We ran PBEsol+DMFT at 600 K, paramagnetic on TlFeO3 in Pnma and found that its largest instantaneous local moment along one axis by DMFT is 4.71 μB, its paramagnet's largest lasting local moment along one axis by DMFT is 4.67 μB and its gap of the paramagnet by DMFT is 0.0 eV. We ran PBEsol+DMFT at 600 K, paramagnetic on delta-Mn2GeO4 and found that its largest instantaneous local moment along one axis by DMFT is 4.86 μB, its paramagnet's largest lasting local moment along one axis by DMFT is 4.84 μB and its gap of the paramagnet by DMFT is 3.08 eV. When CaVTeO6 in P-31c is calculated with r2SCAN+DMFT at 600 K, paramagnetic, the largest instantaneous local moment along one axis by DMFT is 1.51 μB and the paramagnet's largest lasting local moment along one axis by DMFT is 0.97 μB. We ran r2SCAN+DMFT at 600 K, paramagnetic on MgNi4O8 in R-3m and found that its largest instantaneous local moment along one axis by DMFT is 1.87 μB and its paramagnet's largest lasting local moment along one axis by DMFT is 1.83 μB. We ran PBEsol+DMFT at 600 K, paramagnetic on MnAl2O4 spinel and found that its largest instantaneous local moment along one axis by DMFT is 4.85 μB, its paramagnet's largest lasting local moment along one axis by DMFT is 4.83 μB and its gap of the paramagnet by DMFT is 5.02 eV. When ZrMoO4 in Cmmm is calculated with PBEsol+DMFT at 600 K, paramagnetic, the largest instantaneous local moment along one axis by DMFT is 2.16 μB, the paramagnet's largest lasting local moment along one axis by DMFT is 1.79 μB and the paramagnet's gap by DMFT is 0.0 eV. We ran r2SCAN+DMFT at 600 K, paramagnetic on Cu3Mo2O9 in P-1 and found that its largest instantaneous local moment along one axis by DMFT is 0.93 μB and its paramagnet's largest lasting local moment along one axis by DMFT is 0.83 μB. We ran PBEsol+DMFT at 600 K, paramagnetic on Sr2LuRuO6 in P21/c and found that its largest instantaneous local moment along one axis by DMFT is 2.71 μB, its paramagnet's largest lasting local moment along one axis by DMFT is 2.41 μB and its gap of the paramagnet by DMFT is 1.3 eV.